According to r²SCAN+U, BaNiO2 (space group P6/mmm) has a B0 of 89 GPa.
At the DFT-r2SCAN level, MoTc6C (space group P3m1) shows a B0 of 307 GPa.
According to r²SCAN+rVV10, Ba3Bi2O (space group Cmcm) has a ΔHf of -1.66 eV per atom.
At the r²SCAN+D4 level, S2Sb2Te (space group Pnma) shows a calculated min. direct gap of 1.57 eV.
At the r²SCANh level, CdP4Si2Zn (space group I-4) shows a static εr of 11.1.
At the DFT-r2SCAN level, Al3Hf2Ti2 (space group P6/mmm) shows a mass density of 7.21 g/cc, a signed distance to the hull of all other phases (positive above) of -33 meV per atom, an energy of cohesion of 5.15 eV per atom and a Fermi-level density of states of 0.43 per eV per atom.
According to DFT-r2SCAN, Ti4Ta4Fe15Si9 (space group F-43m) has an average volume per atom of 12.1 A^3/atom.
According to DFT-r2SCAN, orthorhombic perovskite HfO3Sr (space group Pnma) has a mass density of 7.64 g/cc, a signed distance to the hull of all other phases (positive above) of -49 meV per atom and an energy of cohesion of 6.99 eV per atom. As measured, it has a density of 7.6 g/cm³ (orthorhombic perovskite).